DFT results

Crystal, Symmetry, System, Theory, Remark, Result
a shorted capacitor of polar (Pca21) Hf0.5Zr0.5O2 (001) between W(110) electrodes, -, "8 cation planes thick, ordered alloy, bcc W strained to fit the film, abrupt single-domain model, polarization counted from cubic fluorite, with Mg in place of all the outermost cations and 1 O removed for each outermost cation at its top interface, at the top electrode", RPBE on r2SCAN+rVV10 geometries, the same calculation in r2SCAN+rVV10 missed its lab check; includes any change in the interface's bonding, electron barrier change ΔΦn upon polarization switching (away from the electrode minus toward it) 0.29 eV
amorphous In-Ga-Zn-O (In:Ga:Zn = 1:2:1), -, "O atom (bonded to 1 In and 2 Ga; 3.07 Å from the defect) at interstitial H (charge -1; as H on metal; nearest metals Ga at 1.6 Å, Ga at 1.8 Å, Ga at 2.8 Å, In at 3.0 Å and Ga at 3.2 Å)", DFT (r2SCAN), "not checked against measurements; a learned potential made the glass; usually not the lowest form at this charge; without the cell's charged background, about 0.2 eV higher per unit of positive charge; with the core hole its sign may differ", "initial-state O 1s core-level binding energy shift relative to the O average in the defect-free film -0.46 eV; initial-state contribution to the O 1s binding energy shift, referenced to the same atom with no defect present -0.19 eV"
amorphous SiO2 with 4.1 OH per nm², -, "band of the scissor of CH2 bonded to two C (mixed with the antisymmetric deformation of CH3 bonded to C; one mode per cell) at the reacting site after the step O-H* + O-Si(nPr)Cl2* → (O)2Si(nPr)Cl* + HCl (earlier: Si(nPr)Cl3 binds at O-H and loses Cl as HCl), 1.5 nm² cell", rev-vdW-DF2, "not checked against measurements; one small patch, and a learned potential made the glass; the product may have lower forms", "integrated IR absorption intensity per cell, polarised along the surface normal 0.4 km/mol"
wurtzite AlN, P63mc, "Cr on Al's site, net spin 3 μB at charge 0 and 4 μB at charge -1", DFT (r2SCAN), such values missed their lab check, "lattice relaxation energy in charge state 0, starting from the relaxed structure of charge state -1 0.74 eV; HR factor, q = 0, starting at the q = -1 geometry 9.6; effective vibrational quantum ħΩ at charge 0 along the generalized coordinate Q between charge states 0 and -1 70 meV; lattice relaxation energy in charge state -1, starting from the relaxed structure of charge state 0 0.74 eV; HR factor, q = -1, starting at the q = 0 geometry 9.9; effective vibrational quantum ħΩ at charge -1 along the generalized coordinate Q between charge states 0 and -1 66 meV"
NiSi, "Pnma, no. 62", "random substitution of silicon by chlorine, 12.0 defects per 100 lattice sites, i.e. 24% of the Si sublattice", LDA on PBEsol geometries, "a cell changed shape, which a film might not allow", Fermi-level DOS per atom 0.40 states/(eV atom)
t-KNbO3(001) (space group P4mm) between Ir-terminated IrAl(001) electrodes in short circuit, -, "16 cation planes thick, ending in NbO2 below and KO above, CsCl-type IrAl strained to fit the film, abrupt single-domain model, polarized toward the top interface, reached by spontaneous reversal from the opposite polarity", HSE06 band edges on the r2SCAN+rVV10 line-up, "this method missed its lab check; the electrode is strained by up to 6.1%; sensitive to the k-mesh; carriers spilled into the film in r2SCAN+rVV10, so barriers and fields reflect a pinned band edge, not the interface", electron injection barrier at the electrode from which the polarization points away 0.35 eV; electron barrier Φe at the interface with positive bound polarization charge -0.07 eV; EF − EV at the interface that the polarisation points away from 2.56 eV; p-type SBH (polarization into the interface) 2.98 eV
product complex of the gas-phase silylation YCp3 + SiH4 → Y(SiH3)Cp2 + CpH, -, multiplicity: singlet, ωB97X-D3(BJ), -, H–C distance (bond formed in the reaction) 1.10 Å; H-C Mayer bond order (bond formed by the reaction) 0.91
bare monoclinic ZrO2(-111), -, "intact adsorbed HfI4, coverage 0.75 per nm²", r2SCAN on r2SCAN+rVV10 geometries, -, vacuum-level shift upon adsorption (vs. the adsorbate-free surface) 1.01 eV
W at a Si site of the [001] Σ5 (310) symmetric tilt grain boundary in C1 (CaF2-type) NiSi2, -, one segregated atom for every 0.92 nm² of boundary, RPBE, not checked against measurements; the solute relaxes over 1 Å off that site, "segregation energy from its most stable form, off the lattice sites beside an empty Si site, in bulk NiSi2 (negative if bound) (most stable site) -0.79 eV"
the reaction Ru(cymene)(tmm)* + O* → Ru(tmm)* + cyclo[C(CH(CH3)2)CH(O)CHC(CH3)CHCH]* on Ru(0001) precovered with 7.5 O per nm², -, "1.59 nm² cell, cymene: p-cymene, tmm: trimethylenemethane", harmonic transition-state theory on r2SCAN+rVV10//rev-vdW-DF2, "the same calculation in rev-vdW-DF2 missed its lab check on clean surfaces' barriers; only an estimate, as no saddle converged; may be too fast, as any rise to the separated fragments isn't counted", "log10(kf/s⁻¹) at 200 °C, per site at unit coverages -14.7; log10(kf/s⁻¹) at 300 °C, per site at unit coverages -9.9; log10(kf/s⁻¹) at 400 °C, per site at unit coverages -6.5"
TiN(111) slab capped by a complete layer of NH in place of the next N plane, -, "O atom (bonded to H and C; accepting an H bond from N, donating an H bond to O) of intact adsorbed hexafluoroacetylacetone (enol), at a coverage of 1.08/nm²", RPBE ΔSCF on r2SCAN+rVV10 geometries, "its lab check passed, but had no case like this; an idealized termination; a bond of the surface opens", "EB(O 1s) (EF = 0, calibrated to one experimental line) 533.44 eV"
reactant complex of the gas-phase ligand exchange SiH(N(CH3)2)3 + AlCl3 → SiCl(N(CH3)2)3 + AlHCl2, -, multiplicity: singlet, r2SCAN-D4//ωB97X-D3(BJ), not checked against measurements, H − H(separated reactants) at 298 K -140.9 kJ/mol
bilayer model 2 of a-SiO2 on top of a-InGaZnO4, -, Si atom (bonded to 3 O at 1.62 Å and 1 N at 1.67 Å; bonded to the added N; 3.2 Å into the amorphous SiO2 from the interface) at an O vacancy with added N (charge -1; 1.7 Å into the amorphous SiO2 from the interface) in a stack, hybrid DFT (HSE06), one small model of the interface, ground-state IAO charge of Si 1.73 e
a free-standing (001) film of 6 cation layers cut from monoclinic (P21/c) HfO2, -, "2×1 cell, bare, doped with 1 N for O and 1 F for O per 53 Å² cell, dopants in the middle layers", r2SCAN+rVV10, not checked against measurements, "layer-resolved mean bond-vector change on doping, cation layer 1 from either surface, face-averaged 0.01 Å; layer-resolved mean bond-vector change on doping, cation layer 2 from either surface, face-averaged 0.04 Å; layer-resolved mean bond-vector change on doping, cation layer 3 from either surface, face-averaged 0.08 Å"
F-terminated Si(111) (one F per top Si atom) with 1.7 F per nm² additionally adsorbed, -, "reaction F(g) → F(surface), A = 1.15 nm² per surface cell", RPBE//r2SCAN+rVV10, "r2SCAN+rVV10 missed its lab check on metals; a rebuilt layer, which a real surface needn't reach", "integral reaction energy at this coverage, averaged from zero coverage -3.82 eV"
cyclo[CCHCHCHCHCH]_ads → cyclo[CCCHCHCHCH]_ads + H_ads at the iridium (100) surface, -, -, rev-vdW-DF2, this method missed its lab check, "intrinsic activation energy of the surface step, from the adsorbed reactant 0.37 eV"